Computed values

Q: What does HSE06 on r2SCAN geometries give for an O atom (bonded to 2 In and 1 Zn; 3.81 Å from the defect) at an O vacancy holding two H (charge +2; as one H on metal and a hydroxyl; the missing O was bonded to 2 In, 1 Ga and 1 Zn; nearest metals Ga at 1.9 Å, In at 2.2 Å, In at 2.6 Å, Zn at 2.6 Å and Zn at 3.5 Å) in amorphous InGaZnO4 of low density (4.75 g/cm³) (remark: such values missed their lab check; a learned potential made the glass)?
A: The quadrupole coupling C_Q of ¹⁷O is 5.37 MHz.

Q: What does HSE06 on r2SCAN geometries give for an O atom (bonded to 1 In, 1 Ga and 2 Zn; 2.96 Å from the defect) at an O vacancy holding one H (charge +1; as H on metal; the missing O was bonded to 2 In, 1 Ga and 1 Zn; nearest metals Zn at 1.9 Å, In at 2.2 Å, Ga at 2.4 Å, In at 2.6 Å and Zn at 3.1 Å) in amorphous In-Ga-Zn oxide (In:Ga:Zn = 2:1:2) (remark: such values missed their lab check; a learned potential made the glass)?
A: The quadrupole coupling C_Q of ¹⁷O is -1.45 MHz.

Q: What does LAK on r2SCAN geometries give for an O atom (bonded to 3 In; 3.64 Å from the defect) at interstitial H (charge -1; as H on metal; nearest metals Zn at 1.6 Å, Zn at 1.7 Å, Ga at 3.1 Å, In at 3.3 Å and In at 3.3 Å) in amorphous InGaZnO_x (In/Ga/Zn molar ratio 3/1/2) (remark: such values missed their lab check; a learned potential made the glass; usually not the lowest form at this charge)?
A: The quadrupole coupling C_Q of ¹⁷O is 4.85 MHz.

Q: What does DFT-r2SCAN give for an O atom (bonded to 2 In and 1 Zn; to 3 In and 1 Zn without the defect; 3.63 Å from the defect) at an O vacancy holding one H (charge -1; as H on metal; the missing O was bonded to 2 In and 1 Zn; nearest metals In at 1.6 Å, In at 1.8 Å, Zn at 2.3 Å, In at 3.2 Å and In at 3.3 Å) in amorphous In-Zn oxide (In:Zn = 1:1) (remark: such values missed their lab check; a learned potential made the glass; the structure isn't a minimum in HSE06; it may ionize in a larger cell; metals trap two of the electrons, and in HSE06 such forms are almost never as stable as charge +1; the sign means little, as η is near 1)?
A: The quadrupole coupling C_Q of ¹⁷O is -3.38 MHz and the field-gradient asymmetry η is 0.91.

Task: estimate the LAK on r2SCAN geometries result for an O atom (bonded to 1 In, 2 Ga and 1 Zn; 3.42 Å from the defect) at an O vacancy holding one H (charge +1; as H on metal; the missing O was bonded to 2 In and 1 Ga; nearest metals Ga at 1.6 Å, In at 2.1 Å, In at 2.9 Å, In at 3.1 Å and Ga at 3.2 Å) in amorphous InGaZnO_x (In/Ga/Zn molar ratio 4/2/3) (remark: such values missed their lab check; a learned potential made the glass).
Answer: quadrupole coupling C_Q of ¹⁷O 1.83 MHz

Task: estimate the LAK on r2SCAN geometries result for an O atom (bonded to 1 In, 1 Ga and 1 Zn; 2.83 Å from the defect) at interstitial H (charge -1; as H on metal; nearest metals Ga at 1.7 Å, Zn at 1.8 Å, Zn at 2.7 Å, Ga at 3.0 Å and Ga at 3.1 Å) in amorphous InGaZnO_x (In/Ga/Zn molar ratio 2/2/1) (remark: such values missed their lab check; a learned potential made the glass; usually not the lowest form at this charge).
Answer: quadrupole coupling C_Q of ¹⁷O 4.33 MHz

Q: What does DFT-r2SCAN give for an O atom (bonded to 2 Ga and 1 Zn; 3.36 Å from the defect) at an O vacancy holding one H (charge -1; as H on metal; the missing O was bonded to 3 Ga; nearest metals Ga at 1.8 Å, Ga at 2.0 Å, Ga at 2.3 Å, In at 2.8 Å and Ga at 2.9 Å) in amorphous InGaZnO_x (In/Ga/Zn molar ratio 1/4/1) (remark: such values missed their lab check; a learned potential made the glass; metals trap two of the electrons, and in HSE06 such forms are almost never as stable as charge +1; includes a lasting rearrangement of the glass)?
A: The quadrupole coupling C_Q of ¹⁷O is 4.39 MHz and the field-gradient asymmetry η is 0.86.

Task: estimate the HSE06 on r2SCAN geometries result for an O atom (bonded to 2 In and 2 Zn; 2.30 Å from the defect) at an O vacancy (charge +2; the missing O was bonded to 1 In and 3 Zn; nearest metals Zn at 2.0 Å, Zn at 2.0 Å, Zn at 2.3 Å, In at 2.4 Å and In at 3.3 Å) in amorphous InGaZnO_x (In/Ga/Zn molar ratio 1/1/2) (remark: such values missed their lab check; a learned potential made the glass; includes a lasting rearrangement of the glass).
Answer: quadrupole coupling C_Q of ¹⁷O -2.38 MHz

Task: estimate the LAK on r2SCAN geometries result for an O atom (bonded to 3 Zn at 1.87 to 1.94 Å) in amorphous InGaZnO_x (In/Ga/Zn molar ratio 1/1/4) (defect-free, quenched sample 2) (remark: such values missed their lab check; a learned potential made the glass).
Answer: quadrupole coupling C_Q of ¹⁷O 4.08 MHz